Calculations on monoclinic calcium zirconium tantalum nitride (Ca2ZrTaN4) (space group P2/m, no. 10) with DFT (r2SCAN) yield an Im ε_inter at ħω = 0.5 eV of 1.3, an Im ε_inter at ħω = 0.75 eV of 2.9, an Im ε_inter at ħω = 1 eV of 1.0, an Im ε_inter at ħω = 1.25 eV of 0.54, an Im ε_inter at ħω = 1.5 eV of 0.30 and an Im ε_inter at ħω = 2 eV of 0.42.